third intermediate in the aqueous cleavage of the Si-Si bond of SiF3-SiH2F (a cluster model of silicon) by HF2⁻, 3 further explicit waters, etchant at 1 mol/L, associative path; at this point: adduct | ωB97M-V/SMD//B3LYP-D4 | Si-Si Wiberg bond order (bond to the leaving group): 0.78 | intrinsic atomic orbital charge on the central Si: 1.71 e | intrinsic atomic orbital charge on the leaving Si: 0.67 e